Relaxed structures from a DFT study of atomic H adsorbed on Mo(321) precovered with 14.4 NH per nm²

They can include metastable forms and reference structures, such as a clean host or a free molecule. Learned potentials proposed many of the starting structures, and made any amorphous part.

A slab (H17Mo66N16), relaxed in rev-vdW-DF2 with the first 30 atoms held:
99
Lattice="9.9571 0 0 -1.9914 11.1768 0 0 0 25" pbc="T T F"
Mo 0 0 6
Mo 7.966 1.863 6
Mo 5.974 3.726 6
Mo 3.983 5.588 6
Mo 1.991 7.451 6
Mo 0 9.314 6
Mo 2.987 0.532 6.841
Mo 0.996 2.395 6.841
Mo 8.961 4.258 6.841
Mo 6.97 6.121 6.841
Mo 4.978 7.983 6.841
Mo 2.987 9.846 6.841
Mo 5.974 1.065 7.683
Mo 3.983 2.927 7.683
Mo 1.991 4.79 7.683
Mo 0 6.653 7.683
Mo 7.966 8.516 7.683
Mo 5.974 10.379 7.683
Mo 8.961 1.597 8.525
Mo 6.97 3.46 8.525
Mo 4.978 5.322 8.525
Mo 2.987 7.185 8.525
Mo 0.996 9.048 8.525
Mo -0.996 10.911 8.525
Mo 3.983 0.266 9.366
Mo 1.991 2.129 9.366
Mo 0 3.992 9.366
Mo 7.966 5.854 9.366
Mo 5.974 7.717 9.366
Mo 3.983 9.58 9.366
Mo 6.958 0.811 10.19
Mo 4.96 2.674 10.187
Mo 2.965 4.535 10.191
Mo 0.976 6.401 10.188
Mo -1.008 8.271 10.181
Mo 6.96 10.135 10.178
Mo -0.007 1.333 11.048
Mo 5.963 5.052 11.043
Mo 3.972 6.908 11.037
Mo 1.996 8.773 11.038
Mo 0.003 10.64 11.038
Mo 7.952 3.2 11.053
Mo 4.981 0.023 11.909
Mo 2.98 1.894 11.924
Mo 0.993 3.758 11.919
Mo -0.996 5.63 11.918
Mo 6.976 7.493 11.89
Mo 4.998 9.331 11.889
Mo 8.054 0.519 12.765
Mo 6.037 2.351 12.804
Mo 4.058 4.207 12.813
Mo 2.06 6.064 12.814
Mo 0.083 7.941 12.79
Mo 8.065 9.842 12.778
Mo 0.995 1.179 13.616
Mo 8.932 3.04 13.63
Mo 6.94 4.938 13.628
Mo 4.939 6.764 13.609
Mo 2.941 8.604 13.602
Mo 0.994 10.493 13.62
N 7.29 1.673 14.276
N 5.364 3.587 14.275
N 3.352 5.43 14.283
N 1.351 7.295 14.281
N -0.701 9.09 14.275
N 7.163 10.858 14.322
Mo 5.728 9.311 14.37
Mo 7.737 7.455 14.493
Mo 3.721 11.169 14.505
Mo 3.746 1.857 14.639
Mo 1.752 3.715 14.623
Mo -0.24 5.596 14.618
N 2.28 0.512 15.099
N 0.273 2.372 15.095
N 8.238 4.267 15.102
N 6.255 6.179 15.102
N 4.307 8.026 15.073
N 2.293 9.827 15.09
H 9.348 0.055 15.26
H 7.267 1.802 15.296
H 5.319 3.609 15.304
H 3.317 5.483 15.31
H 1.303 7.365 15.308
H -0.573 9.222 15.288
H 5.005 10.39 15.729
N 5.028 1.136 15.977
N 2.975 3.029 16.022
N 0.96 4.906 15.999
N -1.09 6.847 15.991
H 2.034 0.314 16.077
H 0.06 2.187 16.083
H 7.994 4.053 16.076
H 6.023 5.959 16.078
H 4.074 7.879 16.06
H 2.063 9.64 16.072
H 8.547 6.543 16.918
H 4.93 0.994 16.988
H 2.987 3.067 17.047
H 0.968 4.951 17.023

A slab (H17Mo66N16), relaxed in rev-vdW-DF2 with the first 30 atoms held:
99
Lattice="9.9571 0 0 -1.9914 11.1768 0 0 0 25" pbc="T T F"
Mo 0 0 6
Mo 7.966 1.863 6
Mo 5.974 3.726 6
Mo 3.983 5.588 6
Mo 1.991 7.451 6
Mo 0 9.314 6
Mo 2.987 0.532 6.841
Mo 0.996 2.395 6.841
Mo 8.961 4.258 6.841
Mo 6.97 6.121 6.841
Mo 4.978 7.983 6.841
Mo 2.987 9.846 6.841
Mo 5.974 1.065 7.683
Mo 3.983 2.927 7.683
Mo 1.991 4.79 7.683
Mo 0 6.653 7.683
Mo 7.966 8.516 7.683
Mo 5.974 10.379 7.683
Mo 8.961 1.597 8.525
Mo 6.97 3.46 8.525
Mo 4.978 5.322 8.525
Mo 2.987 7.185 8.525
Mo 0.996 9.048 8.525
Mo -0.996 10.911 8.525
Mo 3.983 0.266 9.366
Mo 1.991 2.129 9.366
Mo 0 3.992 9.366
Mo 7.966 5.854 9.366
Mo 5.974 7.717 9.366
Mo 3.983 9.58 9.366
Mo 6.951 0.814 10.186
Mo 4.959 2.675 10.187
Mo 2.973 4.544 10.182
Mo 0.976 6.405 10.184
Mo -1.014 8.264 10.187
Mo 6.956 10.13 10.185
Mo -0.007 1.325 11.042
Mo 7.95 3.189 11.045
Mo 5.974 5.055 11.048
Mo 3.977 6.912 11.042
Mo 1.978 8.781 11.046
Mo -0.001 10.648 11.046
Mo 4.985 0.026 11.908
Mo 2.984 1.911 11.924
Mo 0.995 3.757 11.885
Mo -0.992 5.614 11.906
Mo 6.966 7.494 11.929
Mo 4.982 9.34 11.888
Mo 8.056 0.505 12.787
Mo 6.037 2.348 12.813
Mo 4.064 4.215 12.794
Mo 2.086 6.094 12.782
Mo 0.07 7.951 12.79
Mo 8.048 9.807 12.797
Mo 0.969 1.211 13.628
Mo 8.916 3.013 13.61
Mo 6.947 4.908 13.627
Mo 4.964 6.791 13.624
Mo 2.942 8.602 13.605
Mo 0.984 10.518 13.63
N 7.276 1.659 14.293
N 5.345 3.586 14.279
N 3.271 5.346 14.285
N 1.281 7.229 14.284
N -0.61 9.182 14.263
N 7.294 10.97 14.279
Mo -0.247 5.567 14.447
Mo 1.755 3.725 14.498
Mo 5.73 9.319 14.504
Mo 3.73 11.171 14.499
Mo 3.738 1.878 14.632
Mo 7.725 7.45 14.627
N 2.271 0.547 15.112
N 0.276 2.438 15.106
N 8.273 4.254 15.083
N 6.258 6.122 15.11
N 4.262 8.005 15.088
N 2.284 9.835 15.084
H 7.285 1.816 15.309
H 5.3 3.642 15.306
H 3.411 5.495 15.293
H 1.271 7.397 15.3
H -0.662 9.209 15.291
H 7.371 11.067 15.299
H 4.944 10.421 15.792
N -0.947 6.712 15.941
N 4.995 1.155 15.956
N 2.894 3.11 16.004
N 6.924 8.668 15.97
H 2.018 0.319 16.081
H 0.043 2.216 16.082
H 8.051 4.096 16.072
H 6.002 5.907 16.081
H 4.04 7.824 16.074
H 2.071 9.652 16.072
H 2.553 2.805 16.925
H -1.087 6.518 16.939
H 4.946 1.074 16.976
H 6.709 8.538 16.964

A slab (H16Mo66N16), relaxed in rev-vdW-DF2 with the first 30 atoms held:
98
Lattice="9.9571 0 0 -1.9914 11.1768 0 0 0 25" pbc="T T F"
Mo 0 0 6
Mo 7.966 1.863 6
Mo 5.974 3.726 6
Mo 3.983 5.588 6
Mo 1.991 7.451 6
Mo 0 9.314 6
Mo 2.987 0.532 6.841
Mo 0.996 2.395 6.841
Mo 8.961 4.258 6.841
Mo 6.97 6.121 6.841
Mo 4.978 7.983 6.841
Mo 2.987 9.846 6.841
Mo 5.974 1.065 7.683
Mo 3.983 2.927 7.683
Mo 1.991 4.79 7.683
Mo 0 6.653 7.683
Mo 7.966 8.516 7.683
Mo 5.974 10.379 7.683
Mo 8.961 1.597 8.525
Mo 6.97 3.46 8.525
Mo 4.978 5.322 8.525
Mo 2.987 7.185 8.525
Mo 0.996 9.048 8.525
Mo -0.996 10.911 8.525
Mo 3.983 0.266 9.366
Mo 1.991 2.129 9.366
Mo 0 3.992 9.366
Mo 7.966 5.854 9.366
Mo 5.974 7.717 9.366
Mo 3.983 9.58 9.366
Mo 6.951 0.814 10.185
Mo 4.962 2.675 10.189
Mo 2.974 4.542 10.182
Mo 0.977 6.403 10.185
Mo -1.012 8.263 10.189
Mo 6.957 10.13 10.183
Mo -0.005 1.323 11.042
Mo 7.952 3.188 11.046
Mo 5.975 5.056 11.049
Mo 3.978 6.912 11.043
Mo 1.978 8.776 11.046
Mo 0 10.644 11.049
Mo 4.982 0.024 11.91
Mo 2.982 1.904 11.93
Mo 0.996 3.753 11.887
Mo -0.992 5.612 11.909
Mo 6.965 7.492 11.929
Mo 4.978 9.342 11.887
Mo 8.062 0.501 12.784
Mo 6.044 2.356 12.798
Mo 4.067 4.213 12.794
Mo 2.088 6.089 12.784
Mo 0.07 7.945 12.797
Mo 8.049 9.801 12.795
Mo 0.979 1.203 13.631
Mo 8.918 3.002 13.613
Mo 6.948 4.912 13.634
Mo 4.963 6.792 13.631
Mo 2.943 8.59 13.613
Mo 0.973 10.5 13.634
N 7.257 1.633 14.29
N 5.345 3.577 14.277
N 3.27 5.336 14.289
N 1.284 7.222 14.289
N -0.63 9.164 14.276
N 7.254 10.926 14.289
Mo -0.241 5.555 14.442
Mo 3.742 11.143 14.443
Mo 1.755 3.719 14.493
Mo 5.737 9.309 14.494
Mo 3.747 1.866 14.622
Mo 7.729 7.455 14.621
N 2.28 0.538 15.118
N 0.28 2.428 15.108
N 8.274 4.248 15.084
N 6.263 6.127 15.119
N 4.263 8.017 15.108
N 2.3 9.836 15.084
H 7.245 1.794 15.306
H 5.306 3.625 15.305
H 3.412 5.485 15.296
H 1.268 7.381 15.306
H -0.666 9.211 15.305
H 7.395 11.074 15.297
N 5.032 1.118 15.93
N -0.941 6.706 15.929
N 2.904 3.097 15.993
N 6.887 8.685 15.992
H 2.019 0.314 16.087
H 0.051 2.212 16.086
H 8.057 4.091 16.075
H 6.002 5.903 16.087
H 4.034 7.799 16.086
H 2.083 9.676 16.075
H 4.83 0.897 16.911
H 2.539 2.765 16.895
H -1.145 6.479 16.909
H 6.521 8.353 16.894
